DFT results

GGA-PBEsol gives Mn2CoGe [F-43m] (at 4 GPa) a N(E) within ~0.2 eV of EF of 0.819 states/eV per atom, a mean carrier speed at the Fermi energy of 1.255 10⁵ m/s, a spin polarisation in the vicinity of the Fermi level of 97.63 % and a maximum site-projected spin moment of 2.535 μB.
r2SCAN0 predicts that triclinic BaAg2SiS3Se [P1] has a strong-absorption edge at α = 10 × 10⁴ cm⁻¹ of 4.465 eV, a reflectivity at 589 nm of 15.98 %, a RI at 589 nm of 2.332, a 589 nm extinction coefficient of 0.000, a RI at 193 nm of 2.548 and a 193 nm extinction coefficient of 1.326.